HSE predicts that the (010) surface of Hg2Zn3Se4Te (Imm2) (6.3 Å film) has an E_vac − E_CBM of 3.94 eV.

mBEEF gives a (001) slab of CoNi2Al2 intermetallic (No. 139) (film thickness 7.2 Å) (remark: doubtful: it includes the strain energy of another functional's geometry) an E_surf of 2.22 J m⁻².